According to r2SCAN+rVV10, CsMn4As3 [P4/mmm] has an average volume per atom of 23.1 Å^3/atom. At the r2SCAN meta-GGA level, NiZnGe [F-43m] shows a flat-surface solar absorptance of 28 %, a negative of the ratio of the real to the imaginary part of the permittivity at 633 nm of 0.58, a reflectance at 633 nm of 55 %, a visible light transmission (VLT) at 10 nm film thickness of 40 %, a polarization contrast in reflectance at 633 nm of 0 points and a middle principal plasma frequency normalised by the highest of 1. According to optB86b-vdW, Ca2YN2 [P-3m1] has a density ρ of 3.36 g/cm^3, a formation energy ΔEcp relative to the most competing phases of 12 meV per atom and a Fermi-level density of states of 0.17 per eV per atom. At the a learned potential, harmonic, on a structure that the potential relaxed and DFT didn't level, RbLa2CuTeSe2S [Cmcm] (element: Cu) shows a lowest Γ-point optical phonon frequency from a machine-learned potential (negative if imaginary) of 35 cm⁻¹, a MLIP highest zone-center phonon frequency without the non-analytical correction of 321 cm⁻¹, a phonon ω_min over cell-doubling q (ML potential, < 0 if imaginary) of 22 cm⁻¹, a most negative phonon frequency (MLIP, 0 if no imaginary modes) of 0 cm⁻¹, an upper limit of the phonon spectrum predicted by an ML potential of 327 cm⁻¹ and a first moment of the normalised phonon DOS from a machine-learned potential of 121 cm⁻¹. According to r2SCAN meta-GGA, Mg2InGa [Pmmm] has a density ρ of 4.69 g/cm^3, a formation energy ΔEcp relative to the most competing phases of 22 meV per atom, a cohesive energy of 2.30 eV atom⁻¹ and a Fermi-level density of states of 0.35 per eV per atom. According to HSE06 hybrid DFT, tetragonal thallium indium ditelluride has a theoretical minimum vertical gap between the valence and conduction bands of 1.21 eV. At the r2SCAN meta-GGA level, Y4SiBi3 [I4/mmm] shows an average volume per atom of 30.1 Å^3/atom. According to GGA-PBEsol, CaHg2Zn3 [P6/mmm] has a density ρ of 8.99 g/cm^3 and a Fermi-level density of states of 0.40 per eV per atom. At the r2SCAN meta-GGA level, scheelite-type sodium pertechnetate shows an average volume per atom of 13.7 Å^3/atom. At the r2SCAN with the coupling to phonons level, MgHg2 [I4/mmm] shows an electronic specific heat coefficient γ calculated with r2SCAN of 3.04 mJ/(mol K²). At the r2SCAN meta-GGA level, Rb3TeO4F [P-43m] shows a total (electronic + ionic) dielectric constant of 6.2. At the r2SCAN, of the electrons alone, at long wavelengths level, Rb2C3O3 [P-62m] shows a refractive index of 1.564 and an optical birefringence of 0.170. At the r2SCAN meta-GGA level, ZrTa2Tc3 [P4/mmm] shows a formation energy per atom of -0.53 eV atom⁻¹. According to GGA-PBEsol, ZrTl [P4/mmm] has a ρ(300 K) for 8 nm × 8 nm wire of 18.5 μΩ·cm. According to isotropic Eliashberg theory in PBEsol, Rh3Pb2S2 [R-3m] has a superconducting critical temperature Tc from the isotropic Eliashberg equations of 0.4 K. At the G₀W₀@r2SCAN, before the exciton level, CsNbO2F2 [P31m] shows a one-shot GW bandgap before subtracting the exciton binding energy of 5.54 eV.